Simulation summary

## triclinic Au2P2Se3S [P1, triclinic]
LDA results
remark: doubtful: it includes the strain energy of another functional's geometry
energy of mixing from AuPS2 and AuPSe2 in the Cm structure: 11.45 meV/atom

## triclinic AuPSeS [P1, triclinic]
vdW-DF3-opt1 results
energy of mixing from AuPS2 and AuPSe2 in the Cm structure: 4.078 meV/atom